First-principles data

With r²SCAN, we obtain for Sc₃Co₇Al₂ (R3̄m) an avg. Bader charge (Sc) of 1.53 e, an avg. Bader charge (Co) of -1.07 e and an avg. Bader charge (Al) of 1.46 e. With HSE06, we obtain for Pb₂BiI (R3̄m) a theoretical Eg^SOC of 0.00 eV. Calculations on Rb3Lu(BO3)2 (P-3m1) with r2SCAN shifted to the HSE06 gap yield a long-wavelength refractive index of 1.66, a clamped-ion dielectric permittivity ε(∞) of 2.76, a 589 nm refractive index of 1.68, a double refraction at long wavelengths of 0.040, a refractive-index anisotropy at 589 nm of 0.042 and a reciprocal dispersive power of 58. Calculations on BiGaO₃ (Pcca) with r2SCAN + spin-orbit coupling yield a valence-band spin splitting of 0.00 meV, a spin-splitting parameter α of the valence band of 0.00 eV Å, a CB spin splitting of 0.00 meV and a spin-splitting parameter α of the conduction band of 0.00 eV Å. With r²SCAN, we obtain for Y₂RhSi₃ (P6₃/mmc) a K0 of 112 GPa. Calculations on ScCu₂Ga₂ (P4/nmm) with r²SCAN yield a Re εr at 633 nm wavelength of -3.5 and an imaginary dielectric function ε2(633 nm) of 12. With r2SCAN+U, we obtain for Li3NpO4 (I4/mmm) a distance between the nearest neptunium and oxygen atoms of 1.97 Å and a distance between the nearest lithium and oxygen atoms of 2.07 Å. With r2SCAN+rVV10, we obtain for CaGe₅Br₁₂ (C2/m) a zz component of the Ca electric-field-gradient tensor in its principal axis system of 0.36 ×10²¹ V/m², a quadrupole asymmetry parameter for calcium of 0.01, a modulus of the calcium nuclear quadrupole coupling e²Qq/h of 0.355 MHz and a Ca NQR frequency ν_NQR (highest line) of 0.076 MHz.